Computed values

[ωB97M(2)//PBE0-D3(BJ)] the gas-phase reaction GeEt4 → GeHEt3 + C2H4 (remark: not checked against measurements): enthalpy of reaction at 298 K = 118.7 kJ mol⁻¹
[r²SCAN on r²SCAN+rVV10 geometries] α-cristobalite SiO₂(101) surface with 4.9 single silanol groups per nm², N atom (in C7H20HfN3; bonded to H, C and Hf; accepting an H bond from O) of the adsorbed product of the step O-Hf(NEtMe)3* + MeNH2 → O-Hf(NHMe)(NEtMe)2* + HNEtMe (earlier: Hf(NEtMe)4 binds at O-H and loses NEtMe as HNEtMe), coverage 0.61 per nm² (remark: the product may have lower forms): Q_Bader of N (ground state) = -1.34 e, final-state Bader charge of N, including the core-hole charge = -1.26 e, Bader electrons gained by the adsorbate upon core-hole creation (overestimates the charge transfer) = 0.16
[DFT-PBEsol] ordered Mg₀.₅Cd₀.₅Ag [Fm-3m] (remark: not checked against measurements): ρ₀λ product (constant mean free path approximation) = 9.19 ×10⁻¹⁶ Ω m²
[DFT-r2SCAN] Mo [Im-3m], pair of Ti atoms, each substituting for Mo,, 108-site supercell, 5.24 Å apart, on lattice sites 5.23 Å apart, sharing no host neighbours (remark: this method missed its lab check on indium's pairs in Cu and Ag): binding energy (positive for attraction) = -0.029 eV